First-principles data

compound & case & method & remark & result \\
\hline
4H-SiC & P_C-Sc_Si, 4H polytype, charge 0, on the C site with 4 Si at 1.89 Å and the Si site with 4 C at 1.88 to 1.89 Å, atom: C with 3 Si at 1.82 to 1.84 Å and 1 Sc at 2.08 Å, 2.1 Å from the defect & PBEsol ΔSCF on r²SCAN geometries & such values missed their lab check & core-level C 1s binding-energy shift (relative to the same site in the perfect crystal) -1.03 eV; core-level C 1s binding-energy shift (relative to the mean over C's sites in the perfect crystal) -1.05 eV \\
Si(100)-(2×1):F with F–Si–Si–F dimers & C atom (in C9H17N2Zr; bonded to H, 2 C and Zr; one of 5 alike) of reacted ZrCp(NMe2)3 (split into C9H17FN2Zr (with F from the slab, on F) and C2H6N (on Si)), areal coverage of 0.85 per square nanometer & r²SCAN ΔSCF on r²SCAN+rVV10 geometries & not checked against measurements; other products may be lower & core-level C 1s binding-energy shift (relative to C bonded to H, 2 C and Zr in gaseous ZrCp(NMe2)3) 0.35 eV; initial-state part of the C 1s shift (relative to C bonded to H, 2 C and Zr in gaseous ZrCp(NMe2)3) 1.29 eV; final-state (screening) part of the C 1s shift (relative to C bonded to H, 2 C and Zr in gaseous ZrCp(NMe2)3) -0.94 eV \\